- SrSn2 (space group P6/mmm, no. 191): PET-MAD-S 1.6 (machine-learned potential) formation energy per atom -0.48 eV/atom
- Y2AlBN4 (space group Cm, no. 8), at 2.5 GPa: PBE computed E_g^dir 2.190 eV
- MgY4ScFe2 (space group R-3m, no. 166): PBE total magnetic moment per atom 0.31 μ_B/atom
- CoSe2 (space group Pa-3, no. 205), lattice fixed to that of CoTe2: PBE total magnetic moment per atom 0.33 μ_B/atom
- CuNi2TeO6 (space group R3, no. 146): MACE-MPA-0 (machine-learned potential) G_VRH 34.45 GPa, Young's modulus (Voigt–Reuss–Hill average) 96.71 GPa, elastic stiffness coefficient c11 256.6 GPa, elastic stiffness coefficient c12 144.3 GPa, elastic stiffness coefficient c13 110.0 GPa, elastic stiffness coefficient c33 265.0 GPa
- GaAl7P8 (space group Pm), +1% uniaxial strain along [010]: PBEsol computed energy gap 1.59 eV
- ZnAl6SiN8 (space group Pm), +0.75% biaxial strain in the (010) plane: PBE (remark: without LO-TO splitting) ω_max(Γ) 840 cm^-1
- VSnTe4 (space group P3m1, no. 156), non-spin-polarized: PBE+D3(BJ) unit cell dimension a 3.798 Å, c-axis lattice parameter 13.01 Å, volumetric mass density 6.947 g/cm^3, mean nearest-neighbour (NN) spacing 2.827 Å